Calculated properties

P₄N₃Cl₁₁ in R3, No. 146, C(N), 1 in 6; HSE03; computed max. energy gap near EF: 2.389 eV; computed energy of the lowest unoccupied state relative to the highest occupied state: 1.415 eV; net spin magnetic moment per cell: 1 Bohr magnetons; maximum site-projected spin moment: 0.407 Bohr magnetons
Sn₄GeTe₅ in I4, No. 79, Au(Ge), 1 in 4; HSE06 (remark: doubtful); computed max. energy gap near EF: 0.598 eV; computed energy of the lowest unoccupied state relative to the highest occupied state: 0.000 eV